DFT results

| formula | symmetry | case | theory | remark | result |
|---|---|---|---|---|---|
| AgZn3GaS5 | P1, #1 | Ga vacancy (VGa), crystallographic site 1a located at 0.01, 0.19, 0.6 | r²SCAN with HSE06 band edges | further charges may be stable | number of unpaired electrons in the +2 charge state 1; number of unpaired electrons in the +1 charge state 0.00; number of unpaired electrons in the -1 charge state 0.00; number of unpaired electrons in the -2 charge state 1; number of unpaired electrons in the -3 charge state 0.00 |
| In6Se7 | P2_1/m, #11 | In vacancy (VIn), Wyck. 2e, frac. coords [0.47, 0.25, 0.77] | HSE06 | - | (0/-1) defect level above the top of the valence band 0.00 eV; (0/-1) defect level below the bottom of the conduction band 0.31 eV |
| ScRhAu2 | P4/mmm, #123 | (001) facet, top layer ScRh, then 2 Au and, on the other side, top layer 2 Au, then ScRh | r2SCAN | - | mean surface energy γ 1.75 J/m^2; average isotropic surface stress (positive = tensile) 2.2 N/m |
| Tb2Co3Si5 | C2/c, #15 | - | r2SCAN | - | closest Co–Si contact distance 2.25 Å; closest Tb–Si contact distance 2.85 Å |
| Hf7ZrO16 | I-4m2, #119 | (101) facet, top layer 2 O, then 2 O and 4 Hf, from the bulk band edges | HSE06 | - | ionization potential 8.2 eV |
| Ba2PdCu | R3m, #160 | - | r²SCAN+rVV10 | - | V/N 36 Å3/atom |
| LaGdO3 | P-3m1, #164 | randomly substituted solid solution | r2SCAN | - | site-averaged size of the atomic-sphere spin moment on gadolinium 6.84 μ_B |
| caesium nitrate | P3_1, #144 | (11-20) facet, top layer O (out of 3 O), then O, CsN (out of Cs3N3O2), half a layer of O and 2 O, from the bulk band edges | HSE06 | - | ionization potential 7.1 eV |